| formula | space group | system | method | remark | result |
|---|---|---|---|---|---|
| diffusion of the pair of substitutional Si and a vacancy on Al sites along the Σ5 (210)[001] symmetric tilt grain boundary in L12 Al3Sc | - | - | RPBE | not checked against measurements | migration energy barrier in the [001] direction 1.02 eV; migration energy barrier in the [1-20] direction 1.02 eV; lowest-direction migration energy relative to bulk 0.03 eV; migration barrier in the easiest direction minus the bulk's, plus the segregation energy -1.14 eV |
| Pd2Si | P-62m, hexagonal | Hf diffusion by exchange with a vacancy, on Pd's site, paired with a vacancy of Pd | RPBE on r²SCAN geometries | not checked against measurements; activation energies built on it missed their lab check | migration energy in the (001) plane 1.24 eV; upper bound on the migration barrier for three-dimensional diffusion 1.75 eV; highest saddle-point energy for solute jumps, relative to the most stable solute–vacancy pair 1.24 eV |
| WSi2 | I4/mmm, tetragonal | Fe diffusion by exchange with a vacancy, on W's site, paired with a vacancy of W | r2SCAN | not checked against measurements; an upper bound; activation energies built on it missed their lab check | migration energy in the (001) plane 7.14 eV; upper bound on the migration barrier for three-dimensional diffusion 8.00 eV; highest saddle-point energy for solute jumps, relative to the most stable solute–vacancy pair 5.51 eV |
| diffusion of the interstitial H along the coincidence interface of Al-terminated θ-CuAl2(001) with N-terminated WC-type TaN(0001) | - | matched at 3:15 surface cells, rotated by 15°, TaN strained by 0.1% and -3.7% | r2SCAN | this method missed its lab check; an idealized interface | migration energy barrier in the [010] direction 0.89 eV; migration energy barrier in the [-100] direction 0.89 eV; lowest-direction migration energy relative to bulk 0.79 eV; migration barrier in the easiest direction minus the bulk's, plus the segregation energy 0.25 eV |
| Ta5N6 | P6_3/mcm, hexagonal | interstitial Fe (Fe_i) diffusion | optB86b-vdW on r²SCAN geometries | not checked against measurements; a lower path may be missing; may be a little too low, as the path may rely on the cell's periodic images | migration energy in the (001) plane 3.48 eV; upper bound on the migration barrier for three-dimensional diffusion 6.14 eV; highest saddle-point energy along the Fe diffusion path relative to bulk Fe 5.94 eV |
| diffusion of the pair of substitutional S and a vacancy on Co sites along the Σ11 (113)[1-10] symmetric tilt grain boundary in fluorite CoSi2 | - | - | RPBE | not checked against measurements; a path might leave an antisite behind; not relaxed in its magnetic state; a lower path may exist | migration energy barrier in the [33-2] direction 4.08 eV; lowest-direction migration energy relative to bulk 1.68 eV; migration barrier in the easiest direction minus the bulk's, plus the segregation energy -0.48 eV |
| HfC | Fm-3m | Re migration by the vacancy mechanism, on Hf's site, paired with a vacancy of Hf | optB86b-vdW on r²SCAN geometries | not checked against measurements; a lower path may be missing; activation energies built on it missed their lab check | 3D migration barrier 5.24 eV; highest saddle-point energy for solute jumps, relative to the most stable solute–vacancy pair 5.14 eV |
| TaN | P-6m2, hexagonal | Rh diffusion by exchange with a vacancy, on N's site, paired with a vacancy of N | optB86b-vdW on r²SCAN geometries | not checked against measurements; activation energies built on it missed their lab check | migration energy in the (001) plane 3.84 eV; upper bound on the migration barrier for three-dimensional diffusion 4.53 eV; highest saddle-point energy for solute jumps, relative to the most stable solute–vacancy pair 3.84 eV |
| TiAl3 | I4/mmm | Sb migration by the vacancy mechanism, on Al's site, paired with a vacancy of Al | RPBE on r²SCAN geometries | not checked against measurements; an upper bound; activation energies built on it missed their lab check | migration energy in the (001) plane 0.93 eV; upper bound on the migration barrier for three-dimensional diffusion 1.61 eV; highest saddle-point energy for solute jumps, relative to the most stable solute–vacancy pair 0.78 eV |
| TiC | Fm-3m | Ge migration by the vacancy mechanism, on C's site, paired with a vacancy of C | optB86b-vdW on r²SCAN geometries | not checked against measurements; activation energies built on it missed their lab check | 3D migration barrier 2.66 eV; highest saddle-point energy for solute jumps, relative to the most stable solute–vacancy pair 2.26 eV |
| TaSi2 | P6_222, hexagonal | interstitial Pd (Pd_i) diffusion | PBEsol on r²SCAN geometries | not checked against measurements | diffusion barrier along [100] 1.41 eV; 3D migration barrier 1.76 eV; highest saddle-point energy along the Pd diffusion path relative to bulk Pd 4.44 eV |
| fluorite CaF2 | - | interstitial Ga (Ga_i) diffusion, path: the lowest for long-range travel, charge +3 | HSE06 | depends on the cell's size; not checked against measurements | diffusion barrier 1.63 eV; activation volume for migration (positive when the barrier increases with pressure) 14.0 Å3; biaxial strain sensitivity of the activation energy for migration, (001) plane, tension positive, signed minimum over orientations -168 meV/%; maximum ∂Em/∂ε_biax over orientations, (001) plane, tensile strain positive -56 meV/%; minimum strain derivative of the migration barrier over orientations, uniaxial stress along [110] (tensile strain positive) -174 meV/%; max. dE_m/dε over orientations (uniaxial stress ∥ [110], tensile ε > 0) 87 meV/% |